Within PW91, InN6Sc2Y3 [Cm, monoclinic] (remark: doubtful: it includes the strain energy of another functional's geometry) is found to have a mixing energy relative to Sc5InN6 and Y5InN6 in the C2/m structure of 41.27 meV per atom.